With r2SCAN, we obtain for the (11-20) surface of NiFe (P-6m2) (6.2 Å film) a net spin moment of 1.9 Bohr magnetons per atom.

Calculations on a (0001) film of Fe3Co2 (about 8 Å thick ({111} on the underlying cubic axes), with Pd for the outermost Co) with PBEsol yield a net spin moment of 2.1 Bohr magnetons per atom.

With PBE, we obtain for an ultrathin sheet of SbVSe4 a net spin moment of 0.1 Bohr magnetons per atom.

Calculations on rhombohedral Cr2FeCoO6 (R3) with r2SCAN yield a net spin moment of 1.1 Bohr magnetons per atom.

Calculations on a slab model of the (101) surface of CaCo2As2 (about 11 Å thick, orientation given in the ordered crystal's axes, with antimony in place of the outermost arsenic) with PBE (remark: doubtful: the cell isn't fully relaxed) yield a net spin moment of 0.2 Bohr magnetons per atom.

With LDA, we obtain for an ultrathin sheet of monoclinic NiV2O6 (C2/m) (1 layer thick) a net spin moment of 0.2 Bohr magnetons per atom.

With PBEsol, we obtain for B2 AlFe(110) (slab thickness = 8.0 Å) a net spin moment of 0.7 Bohr magnetons per atom.

With PBEsol, we obtain for trigonal CrPtTe2(11-20) (P-3m1) (slab thickness = 8.3 Å) a net spin moment of 0.8 Bohr magnetons per atom.

With PBEsol, we obtain for CsCl-type NiMn(110) (slab thickness = 4.1 Å) a net spin moment of 2.3 Bohr magnetons per atom.

Calculations on the (001) surface of MnCu5 (P2/m) (6.3 Å film) with PBE yield a net spin moment of 0.7 Bohr magnetons per atom.

Calculations on a (100) film of Fe2Co5 (about 8 Å thick ({310} on the underlying cubic axes), with Ru for the outermost Fe) with r2SCAN yield a net spin moment of 2.0 Bohr magnetons per atom.

Calculations on orthorhombic Hf2CoNi3Si4 (C222) with r2SCAN yield a net spin moment of 0.1 Bohr magnetons per atom.

Calculations on tetragonal ZrTiCoSi2 (I-4m2) with PBEsol yield a net spin moment of 0.2 Bohr magnetons per atom.

Calculations on monoclinic CrF2(010) (P21/c) (slab thickness = 11.6 Å) with PBE+U yield a net spin moment of 1.3 Bohr magnetons per atom.

Calculations on tetragonal CoCuAl2 (P4/mmm) with PBEsol yield a net spin moment of 0.1 Bohr magnetons per atom.

With PBE, we obtain for Fe2PtPdB2 (Fmm2) a net spin moment of 0.8 Bohr magnetons per atom.